First-principles data

DFT (r2SCAN) predicts that Pb$_{2}$Cd$_{2}$S$_{3}$Te (space group #8) ([010] axis strained uniaxially by +0.8%) has an atomic volume of 25.7 Å³/atom. hybrid DFT (HSE06) gives Ca$_{4}$AsSbO (space group #107) ((100) in-plane biaxial strain of +0.8%) an atomic volume of 24.7 Å³/atom. r²SCAN+D3(BJ) gives La$_{2}$SeF$_{2}$Cl$_{2}$ (space group #166) an atomic volume of 22.6 Å³/atom. DFT (PBEsol) gives AgCuIn$_{2}$Te$_{4}$ (space group #121) ((001) in-plane biaxial strain of +2%) an atomic volume of 31.6 Å³/atom. PET-OMat-S (machine-learned potential) gives MnIrCoGe (space group #216) an atomic volume of 13.3 Å³/atom. MACE-MPA-0 (machine-learned potential) gives NiRh$_{2}$ (space group #71) an atomic volume of 13.3 Å³/atom. CAM-B3LYP predicts that CsK$_{2}$BiF$_{6}$ (space group #146) (1.5 GPa) has an atomic volume of 20.8 Å³/atom. DFT (r2SCAN) gives LiLuZn (space group #189) an atomic volume of 19.9 Å³/atom. r²SCAN+rVV10 predicts that Sc3Pd2Pt (space group P4/mmm) has an atomic volume of 17.6 Å³/atom. r²SCAN+SOC predicts that PbSn2ZnS4 (space group Cm) (-1.5% biaxial strain in the (100) plane) has an atomic volume of 25.4 Å³/atom. PET-OMat-S (machine-learned potential) gives Ag$_{5}$SnSb (space group #123) (remark: doubtful: it relaxed to a cell whose proportions differ from the given one's by over 8%) an atomic volume of 21.4 Å³/atom. optB86b-vdW+U predicts that Ce3CoSn (space group Pm-3m) has an atomic volume of 26.3 Å³/atom.